Calculated properties

crystal; space group; system; method; calculated smallest direct gap [eV]
monoclinic HfY2MgO6(010) surface; No. 14; t_film = 11.3 Å; r2SCAN+D3(BJ); 3.850